Calculated properties

* GeN$_{4}$Si$_{2}$ (space group Cc, No. 9), point defect N$_\text{i}^{×}$, 28-site supercell: SCAN net spin magnetic moment per cell 1 μ_B, largest on-site spin moment 0.348 μ_B
* AlAsGa$_{2}$P$_{2}$ (space group P3m1, No. 156), point defect Mg$_\text{Al}$, 1-in-4 replacement: r2SCAN (remark: doubtful: the moment doesn't fit the electron count, so bands are partly filled on this k-mesh) net spin magnetic moment per cell 0.552 μ_B, largest on-site spin moment 0.083 μ_B
* KLaS$_{4}$Si (space group P2$_{1}$/m, No. 11), point defect Cl$_\text{S}$ (site 3 of 3), Cl doping level: 12.5%: r2SCAN net spin magnetic moment per cell 1 μ_B, largest on-site spin moment 0.198 μ_B
* BaHfO$_{2}$S (space group P4mm, No. 99), point defect Fe$_\text{Hf}$, 1-in-8 replacement: PBEsol net spin magnetic moment per cell 4 μ_B, largest on-site spin moment 2.739 μ_B
* BMgO$_{3}$Rb (space group P6$_{3}$/mmc, No. 194), point defect V$_\text{Mg}^{×}$, 36-site supercell: LDA (remark: doubtful: the moment doesn't fit the electron count, so bands are partly filled on this k-mesh) net spin magnetic moment per cell 1.792 μ_B, largest on-site spin moment 0.081 μ_B
* AsBiCa$_{4}$ (space group I4mm, No. 107), point defect Ni$_\text{As}$, 1-in-5 replacement: r2SCAN net spin magnetic moment per cell 1 μ_B, largest on-site spin moment 0.193 μ_B
* Ga4Al4P7As (space group P3m1), neutral P vacancy (site 3 of 7), 48-atom cell: LDA (remark: doubtful) net spin magnetic moment per cell 0.223 μ_B, largest on-site spin moment 0.020 μ_B
* MgZnCl4 (space group P-4m2), Li substituting for Mg, 1 in 4: PBEsol (remark: doubtful) net spin magnetic moment per cell 0.000 μ_B, largest on-site spin moment 0.000 μ_B
* ordered YSc$_{0.5}$In$_{0.5}$N$_{2}$ (space group R3m, No. 160), point defect C$_\text{N}$ (next to 3 In and 3 Y), C doping level: 6.25%: PBEsol (remark: doubtful) net spin magnetic moment per cell 0.149 μ_B, largest on-site spin moment 0.032 μ_B
* marcasite-type RuAs2 (space group Pnnm), Co substituting for Ru, 1 in 8: PBE (remark: doubtful) net spin magnetic moment per cell 1 μ_B
* AlH$_{6}$Li$_{3}$ (space group R$\bar{3}$, No. 148), point defect Ge$_\text{Al}$ (site 2 of 2), 1-in-4 replacement: mBJ net spin magnetic moment per cell 1 μ_B, largest on-site spin moment 0.289 μ_B
* xenotime O$_{4}$PY (space group I4$_{1}$/amd, No. 141), point defect Ge$_\text{P}$, 1-in-6 replacement: SCAN net spin magnetic moment per cell 0.995 μ_B, largest on-site spin moment 0.101 μ_B
* ordered InTe$_{0.5}$Se$_{0.5}$ (space group R3m, No. 160), point defect Zn$_\text{In}$ (next to 1 In and 3 Te), -4.5% biaxial strain in the (0001) plane (indexed on the ordered cell), 12.5% Zn doping: LDA (remark: doubtful) net spin magnetic moment per cell 0.000 μ_B, largest on-site spin moment 0.000 μ_B
* ordered In$_{0.5}$Ga$_{0.5}$P$_{0.25}$As$_{0.75}$ (space group R3m, No. 160), point defect V$_\text{As}^{×}$ (next to 4 Ga), 32-site supercell: r2SCAN (remark: doubtful) net spin magnetic moment per cell 0.330 μ_B, largest on-site spin moment 0.034 μ_B
* GeSi2O6 (space group C2), Al substituting for Si, 12.5% Al: PBE+D3(BJ) net spin magnetic moment per cell 1 μ_B, largest on-site spin moment 0.232 μ_B
* K$_{2}$O$_{4}$W (space group C2/m, No. 12), point defect V$_\text{W}^{×}$, 28-site supercell: PBE net spin magnetic moment per cell 6 μ_B, largest on-site spin moment 1.575 μ_B
* N$_{3}$PTi (space group Amm2, No. 38), point defect V$_\text{N}^{×}$ (next to 1 P), 30-site supercell: PBE (remark: doubtful) net spin magnetic moment per cell 0.324 μ_B, largest on-site spin moment 0.075 μ_B
* Mo$_{3}$NaS$_{3}$ (space group P6$_{3}$/m, No. 176), point defect Ag$_\text{Na}$, 1-in-4 replacement: AM05 net spin magnetic moment per cell 0.022 μ_B, largest on-site spin moment 0.003 μ_B
* vacancy-ordered double perovskite K2PtBr6 (space group Fm-3m), Se substituting for Br, 1 in 24: PBE net spin magnetic moment per cell 1.001 μ_B, largest on-site spin moment 0.835 μ_B
* paraelectric ISSb, point defect Si$_\text{Sb}$, 1-in-8 replacement: LDA net spin magnetic moment per cell 1 μ_B, largest on-site spin moment 0.491 μ_B
* CdO (space group Fm-3m), Cr substituting for Cd, 25% Cr: PBEsol+U (remark: doubtful: the moment doesn't fit the electron count, so bands are partly filled on this k-mesh) net spin magnetic moment per cell 3.888 μ_B, largest on-site spin moment 3.453 μ_B
* ordered MoS$_{1.5}$Se$_{0.5}$ (space group P3m1, No. 156), point defect P$_\text{S}$ (site 1 of 3), P doping level: 16.7%: MS2 (remark: doubtful) net spin magnetic moment per cell 0.144 μ_B, largest on-site spin moment 0.091 μ_B
* Al$_{6}$NP$_{5}$ (space group P31m, No. 157), point defect V$_\text{Al}^{×}$ (site 1 of 3), 36-site supercell: rSCAN (remark: doubtful: the moment doesn't fit the electron count, so bands are partly filled on this k-mesh) net spin magnetic moment per cell 2.742 μ_B, largest on-site spin moment 0.301 μ_B
* Pb2F2ClBr (space group P4mm), neutral Pb-on-Br antisite, 24-atom cell: PBEsol net spin magnetic moment per cell 1 μ_B, largest on-site spin moment 0.177 μ_B